Computed values

Calculations on a neutral Yb-on-Zn antisite (site 2 of 3) in YbZn11 (I41/amd) (24-atom cell, Yb-rich) with r2SCAN meta-GGA (remark: doubtful) yield a defect formation enthalpy ΔHf of 1.68 eV.
With MACE-MPA-0 (machine-learned potential), we obtain for a neutral Al-site vacancy (site 4 of 4) in Rh2Ni5Al7 (P2/m) (28-atom simulation cell, with respect to the elemental phases) a defect formation enthalpy ΔHf of 2.41 eV.
With HSE06 hybrid DFT, we obtain for a neutral Al-site vacancy (site 3 of 3) in ordered Ga0.5Al0.5As (Pm) (48-atom simulation cell, with respect to the elemental phases) (remark: doubtful: it includes the strain energy of another functional's geometry) a defect formation enthalpy ΔHf of 5.06 eV.
Calculations on a neutral Hf-site vacancy (site 2 of 2) in Hf4ZnGaN2 (P-6m2) (32-atom simulation cell, with respect to the elemental phases) with DFT (PBEsol) yield a defect formation enthalpy ΔHf of 3.53 eV.
With r2SCAN meta-GGA, we obtain for a neutral Se interstitial in Tl3AsSe3 (R3m) (28-atom simulation cell, with respect to the elemental phases) a defect formation enthalpy ΔHf of 0.61 eV.
With r2SCAN meta-GGA, we obtain for a neutral Ta vacancy (site 1 of 2) in Ta3NiS6 (P6322) (40-atom cell, from the pure elements) a defect formation enthalpy ΔHf of 4.43 eV.
With HSE06 hybrid DFT, we obtain for neutral interstitial H in NaLa2FeO6 (R-3) (30-atom simulation cell, with respect to the elemental phases) (remark: doubtful: it includes the strain energy of another functional's geometry) a defect formation enthalpy ΔHf of -0.46 eV.
Calculations on a neutral Y interstitial in YAl6 (P4/nbm) (28-site supercell, μ_Al at the Al-rich limit) with DFT (PBEsol) yield a defect formation enthalpy ΔHf of 0.70 eV.
With PET-OMat-S (machine-learned potential), we obtain for a neutral Bi interstitial in RbKSn2Bi2 (P3m1) (24-atom cell, from the pure elements) a defect formation enthalpy ΔHf of 1.07 eV.
Calculations on a neutral Zn vacancy in La2Rh3ZnSi4 (P-4m2) (40-atom cell, from the pure elements) with MS-B86bl (remark: doubtful: it includes the strain energy of another functional's geometry) yield a defect formation enthalpy ΔHf of 1.34 eV.
Calculations on a neutral Sb-site vacancy (site 1 of 6) in ordered In0.5Ga0.5Sb (Pm) (24-atom simulation cell, with respect to the elemental phases) with DFT-LDA (remark: doubtful: it includes the strain energy of another functional's geometry) yield a defect formation enthalpy ΔHf of 2.54 eV.
Calculations on a neutral Bi antisite on the Cu site (4-fold site) in Cu7BiO12 (Im-3) (40-atom simulation cell, with respect to the elemental phases) with r2SCAN meta-GGA yield a defect formation enthalpy ΔHf of -0.52 eV.
With r2SCAN meta-GGA, we obtain for a neutral Zn-site vacancy (site 7 of 7) in Zn7Se5Te2 (R3m) (42-atom simulation cell, with respect to the elemental phases) a defect formation enthalpy ΔHf of 3.45 eV.
With HSE06 hybrid DFT, we obtain for a neutral Ga-site vacancy (next to 4 N) in Ga3N2P (I-4m2) (30-atom simulation cell, with respect to the elemental phases) (remark: doubtful: it includes the strain energy of another functional's geometry) a defect formation enthalpy ΔHf of 5.88 eV.
With vdW-DF-cx, we obtain for a neutral N interstitial in W3CrCN3 (P3m1) (32-atom cell, from the pure elements) (remark: doubtful: it includes the strain energy of another functional's geometry) a defect formation enthalpy ΔHf of 3.34 eV.
Calculations on a neutral Ca-site vacancy in CaRh3GaGe (P-6m2) (36-atom simulation cell, with respect to the elemental phases) with HSE06 hybrid DFT (remark: doubtful: it includes the strain energy of another functional's geometry) yield a defect formation enthalpy ΔHf of 4.10 eV.
With HSE06 hybrid DFT, we obtain for a neutral Sn antisite on the Si site (site 2 of 4) in ordered Si0.5Ge0.25Sn0.25 (Pmm2) (32-atom simulation cell, with respect to the elemental phases) (remark: doubtful: it includes the strain energy of another functional's geometry) a defect formation enthalpy ΔHf of 0.18 eV.
With r2SCAN meta-GGA, we obtain for a neutral As-site vacancy (next to 1 B) in Ga3B2As5 (Imm2) (50-atom simulation cell, with respect to the elemental phases) a defect formation enthalpy ΔHf of 2.95 eV.
With r2SCAN meta-GGA, we obtain for a neutral N vacancy (next to 1 Cr, 4 Mo and 1 Nb) in NbMoCr2N2 (P4mm) (24-atom cell, from the pure elements) a defect formation enthalpy ΔHf of 1.09 eV.
Calculations on a neutral P-site vacancy (next to 1 Al and 3 In) in InAl5N3P3 (P3m1) (48-atom simulation cell, with respect to the elemental phases) with r²SCAN+D3(BJ)+SOC yield a defect formation enthalpy ΔHf of -0.60 eV.
With HSE06 hybrid DFT, we obtain for a neutral Pb-site vacancy (site 3 of 3) in Pb3SnSSe3 (P1) (32-atom simulation cell, with respect to the elemental phases) a defect formation enthalpy ΔHf of 1.59 eV.
With vdW-DF-C09, we obtain for a neutral Pd vacancy in Pd3TlH (Pm-3m) (40-atom cell, from the pure elements) (remark: doubtful: it includes the strain energy of another functional's geometry) a defect formation enthalpy ΔHf of 1.13 eV.
With r2SCAN meta-GGA, we obtain for a neutral Y antisite on the Ga site in YRuGa (P-6m2) (36-atom simulation cell, with respect to the elemental phases) a defect formation enthalpy ΔHf of 1.44 eV.
Calculations on a neutral Sn antisite on the Ag site in AgSn2 (I4/mmm) (27-site supercell, μ_Ag at the Ag-rich limit) with r²SCAN+SOC yield a defect formation enthalpy ΔHf of 0.17 eV.
With PET-MAD-S 1.6 (machine-learned potential), we obtain for a neutral F vacancy in CuF3 (Im-3) (32-atom cell, F-rich) a defect formation enthalpy ΔHf of 1.67 eV.
With r²SCAN+rVV10, we obtain for a neutral Ge interstitial in CoNi6Ge4 (P3m1) (33-atom cell, from the pure elements) (remark: doubtful: it includes the strain energy of another functional's geometry) a defect formation enthalpy ΔHf of 0.28 eV.
Calculations on a neutral Ru-site vacancy (site 2 of 3) in Sc4Ru3Pd (P4/mmm) (32-atom simulation cell, with respect to the elemental phases) with r²SCAN+rVV10 yield a defect formation enthalpy ΔHf of 1.15 eV.
Calculations on a neutral Mg-on-Pd antisite (site 3 of 4) in Mg2FePd9 (P4/mmm) (48-atom cell, from the pure elements) with DFT (PBEsol) yield a defect formation enthalpy ΔHf of -0.84 eV.
Calculations on a neutral Ba vacancy in Ba2CuSi2O7 (C2/c) (24-atom cell, from the pure elements) with optPBE-vdW (remark: doubtful: it includes the strain energy of another functional's geometry) yield a defect formation enthalpy ΔHf of 9.02 eV.
Calculations on a neutral Ti vacancy in TiAl (I41/amd) (36-atom cell, Ti-rich) with MACE-MPA-0 (machine-learned potential) yield a defect formation enthalpy ΔHf of 2.30 eV.
With MACE-MPA-0 (machine-learned potential), we obtain for a neutral Pd interstitial in NaPdPS4 (Fmmm) (28-atom cell, from the pure elements) a defect formation enthalpy ΔHf of 0.32 eV.
With r²SCAN+SOC, we obtain for a neutral Ti-site vacancy (site 3 of 3) in Ti5Ru6Sb (Immm) (24-atom simulation cell, with respect to the elemental phases) (remark: doubtful: it includes the strain energy of another functional's geometry) a defect formation enthalpy ΔHf of 3.87 eV.